When TaW3 (P2/m) is calculated with DFT-r2SCAN, the pressure derivative of the highest mode frequency is 1.6 cm-1/GPa, the Grüneisen parameter of the highest-frequency mode is 2.23, the lowest mode Grüneisen constant from 50 cm-1 upwards is 1.0 and the incompressibility is 290 GPa.
We ran DFT-r2SCAN on half-Heusler MgAuSn and found that its pressure derivative of the highest mode frequency is 5.5 cm-1/GPa, its Grüneisen parameter of the highest-frequency mode is 2.12, its lowest mode Grüneisen constant from 50 cm-1 upwards is 2.12 and its incompressibility is 80 GPa.
When Ga7AlSb8 (F-43m) is calculated with r2SCAN+rVV10, the pressure derivative of the highest mode frequency is 7.3 cm-1/GPa, the Grüneisen parameter of the highest-frequency mode is 1.27, the lowest mode Grüneisen constant from 50 cm-1 upwards is -1.8 and the incompressibility is 56 GPa.
We ran DFT-r2SCAN on terlinguaite (Hg2OCl) and found that its pressure derivative of the highest mode frequency is 6.6 cm-1/GPa, its Grüneisen parameter of the highest-frequency mode is 0.64, its lowest mode Grüneisen constant from 50 cm-1 upwards is 0.17 and its incompressibility is 54 GPa.
We ran DFT-r2SCAN on Mg3NF3 (No. 221) and found that its pressure derivative of the highest mode frequency is 7.8 cm-1/GPa, its Grüneisen parameter of the highest-frequency mode is 1.57, its lowest mode Grüneisen constant from 50 cm-1 upwards is -0.05 and its incompressibility is 119 GPa.
We ran DFT-r2SCAN on wolframite-type GaTaO4 (No. 13) and found that its pressure derivative of the highest mode frequency is 4.3 cm-1/GPa, its Grüneisen parameter of the highest-frequency mode is 1.14, its lowest mode Grüneisen constant from 50 cm-1 upwards is -0.93 and its incompressibility is 221 GPa.
We ran r2SCAN+rVV10 on LaO (No. 70) and found that its pressure derivative of the highest mode frequency is 7.6 cm-1/GPa, its Grüneisen parameter of the highest-frequency mode is 0.81, its lowest mode Grüneisen constant from 50 cm-1 upwards is -0.4 and its incompressibility is 53 GPa.
We ran DFT-r2SCAN on L21 ScPd2In and found that its pressure derivative of the highest mode frequency is 3.2 cm-1/GPa, its Grüneisen parameter of the highest-frequency mode is 2.02, its lowest mode Grüneisen constant from 50 cm-1 upwards is 2.02 and its incompressibility is 132 GPa.